gaseous TiH2Cl2, name: dichlorodihydridotitanium
functional: G0W0@ωB97X-D3(BJ)//ωB97X-D3(BJ)
remark: not checked against measurements
binding energy of occupied level 1, counted from the highest, with levels of like energy grouped: 11.8 eV
binding energy of occupied level 2, counted from the highest, with levels of like energy grouped: 12.1 eV
binding energy of occupied level 3, counted from the highest, with levels of like energy grouped: 12.4 eV
binding energy of occupied level 4, counted from the highest, with levels of like energy grouped: 12.7 eV
binding energy of occupied level 5, counted from the highest, with levels of like energy grouped: 12.9 eV
binding energy of occupied level 6, counted from the highest, with levels of like energy grouped: 13.4 eV

cubic molybdenum (Mo) in Im-3m, #229, randomly distributed Zn_Mo substitutional defects, 6.0 per 100 lattice sites
functional: DFT (PBEsol)
root-mean-square displacement of atoms from their ideal lattice positions: 0.04 Å
ε₁,max over all cells, relative to the perfect crystal at equal volume, ±2 points: 0.1 %

α-cristobalite SiO2(101) with 4.9 single silanols per nm², band of the antisymmetric C-H stretch of CH3 bonded to Si (6 modes per cell) at the reacting site after the step Hf-O-H* + SiMe3(NMe2) → Hf-O-SiMe3* + HNMe2 (earlier: HfCl4 binds at O-H and loses Cl as HCl, then H2O replaces the grafted group's Cl with OH, releasing HCl (three times)), 1.6 nm² cell
functional: r2SCAN+rVV10
remark: such values missed their lab check in r2SCAN+rVV10; the product may have lower forms
lowest harmonic normal-mode frequency within the band: 3087 1/cm
maximum harmonic wavenumber among the band's modes: 3103 1/cm

H2O adsorbed on Ru(0001) precovered with 2.0 CH2CHCHCH2 per nm², 1.02 nm² cell
functional: RPBE//rev-vdW-DF2
remark: the same calculation in rev-vdW-DF2 missed its lab check on clean surfaces
adsorption energy ΔE_ads (exothermic negative): 0.00 eV
E_ads − E_ads(clean surface), positive if weaker: 0.17 eV

SiBr₂I₂* → SiBr₂I* + I* on the Si/Ti-terminated C54-TiSi₂(131) surface (lattice parameters a < b < c)
functional: harmonic transition-state theory on RPBE//rev-vdW-DF2
remark: it probably has a faster way to split; a reactant or product has no intact minimum; further bonds break past the saddle
log10(k_rev/s⁻¹) at 300 °C, per site at unit coverages: -1.3

the transition state of the gas-phase ligand exchange SiF(CH3)3 + Al(CH3)3 → Si(CH3)4 + Al(CH3)2F, singlet path
functional: ωB97X-D3(BJ)
imaginary-mode wavenumber (magnitude): 251 1/cm
net charge of the first reactant fragment from Hirshfeld population analysis: 0.06 e

GaAs:Ca (F-43m, [Ca] = 1.4×10²¹ cm⁻³, 6.25% of the Ga sublattice), periodic array of neutral dopants, at the undoped r2SCAN lattice, no spin-orbit coupling
functional: LAK on r2SCAN geometries
remark: not checked against measurements
impurity scattering potential for holes (rms matrix element times cell volume) at q = 0.78 Å⁻¹ and 0.29 eV from the valence band edge: 82 eV Å³

unsupported 8-cation-layer Hf₀.₅Zr₀.₅O₂ (011) slab cleaved from the antipolar Pbca phase, indexed on a 10.0 × 5.2 × 5.1 Å cell, Hf and Zr in alternate planes, with 6 H2O taken up on each face per 73 Å² cell
functional: PBEsol on r2SCAN+rVV10 geometries
remark: not checked against measurements; some molecules are loosely bound and turn easily; sensitive to the arrangement of H
magnitude of the vacuum potential step across the slab: 0.14 eV

glassy HfAl₂O₅, reaction Al-O + H2 → Al-H + H-O of one molecule with one Al-O bond, at one 1.73 Å bond picked for a low product, with the attacked Al bonded to 4 O, and the leaving O to 3 Al at angles of 116° and 125° to the bond
functional: PBE0-D3(BJ) on r2SCAN+rVV10 geometries
remark: not checked against measurements; a learned potential made the glass; the search is unsure in glasses with a metal
relative energy ΔE of the reactant complex (free gas + empty glass = 0): 0.39 eV

Ti2AlC in P63/mmc, Fe on C's site
functional: DFT (r2SCAN)
remark: not checked against measurements
dissolution energy of Fe with bulk Fe and diamond as reference states: 5.74 eV

Ta at the Σ3 (112)[1-10] symmetric tilt grain boundary in fcc Ir, one solute atom per 0.72 nm²
functional: DFT (r2SCAN)
remark: only its sign was checked against measurements
Rice-Wang strengthening energy per solute atom (positive = strengthening, negative = embrittling), solute in its most stable site on either fracture surface: -0.40 eV
work of separation with solute minus that without, per area (solute at the most stable site of either fracture surface): -0.09 J/m²

cubic trinickel aluminide (Ni₃Al) in Pm-3m, #221, phosphorus interstitial, most stable site, P next to 6 Ni, P taken from PH3 with release of H2
functional: PBEsol on rescaled r2SCAN geometries
remark: not checked against measurements; run without spin, though r2SCAN would give the crystal moments
energy of solution ΔE_sol (ZPE not included): 0.04 eV
ZPE-corrected solution energy (ZPE from r2SCAN): -0.11 eV

Ti–O bond cleavage in Ti(OH)₃-OTi(OH)₃ (a cluster model of TiO₂) by HF together with H₃O⁺ in aqueous solution, 3 further explicit waters, etchant at 1 mol/L, its parts already together, a path on which the metal first binds the new group
functional: r2SCAN-D4/SMD//B3LYP-D4
remark: this method missed its lab check; no saddle was found, so a constrained structure stands in for it; includes the metal's uptake of water; the metal may hold too few waters; forms with a further bridge, which can be much lower, were left out
Gibbs energy at 25 °C of the second transition state, where the titanium–oxygen bond breaks, referenced to infinitely separated reactants: -12.1 kJ/mol

the reaction N2H4* → 2 NH2* on Rh(211) precovered with 1.7 hfac per nm², 1.78 nm² cell, hfac: hexafluoroacetylacetonate
functional: harmonic transition-state theory on rev-vdW-DF2
remark: this method missed its lab check on clean surfaces' barriers; the layer has a lower arrangement that the search missed; the search may have missed a lower arrangement of the layer
log10(k_rev/s⁻¹) at 300 °C, per site at unit coverages: -6.2

gaseous In(OH)(Me-amd)2, name: bis(N,N'-dimethylacetamidinato)(hydroxo)indium
functional: binary-encounter-Bethe (BEB) theory on Hartree-Fock orbitals with an ωB97M-V threshold
remark: not checked against measurements
electron-impact total ionization cross section (TICS) at 50 eV: 30.5 Å²
electron-impact total ionization cross section (TICS) at 70 eV: 33.1 Å²
electron-impact total ionization cross section (TICS) at 100 eV: 32.8 Å²
electron-impact total ionization cross section (TICS) at 200 eV: 26.8 Å²
electron-impact total ionization cross section (TICS) at 500 eV: 16.2 Å²
electron-impact total ionization cross section (TICS) at 1000 eV: 9.92 Å²

a-InGaZnO (In:Ga:Zn = 3:1:1), O atom (bonded to 4 In at 2.12 to 2.36 Å), defect-free, quenched sample 5
functional: r2SCAN with semicore states
remark: such values missed their lab check; a learned potential made the glass
¹⁷O C_Q: 3.27 MHz